Simulation summary

Calculations on Ga2TeS (space group P63mc) (at 1 GPa) with HSE06+D3 yield a lattice constant a of 3.820 Å, a length of lattice vector c of 16.15 Å, a mass per unit volume of 4.869 g/cc, a mean nearest-neighbor separation of 2.460 Å, a shortest bond length from S to its first coordination sphere of 2.404 Å and a longest S–X distance (X = first-shell neighbor) of 2.404 Å. With r2SCAN+D4, we obtain for CdGa2O4 (space group Imma) a me* of 0.22 m₀.